First-principles data

Compound; Symmetry; System; Method; Remark; Smallest-magnitude principal value of the ⁶⁷Zn hyperfine tensor [MHz]; Principal component of A(⁶⁷Zn) with the second-largest absolute value [MHz]; Principal component of A(⁶⁷Zn) with the largest absolute value [MHz]
monoclinic IGZO; P2/m; Li-Li pair (Li_Zn–Li_Zn), Ga and Zn ordered in rows, charge -1, spin 1/2, about Cs symmetry, nucleus: Zn with 4 O at 1.96 to 2.03 Å, 4.11 Å from the atom with the most spin, mean of 2 alike; DFT-HSE06; the isotropic part lacks core polarization; -0.74; -1.20; -1.44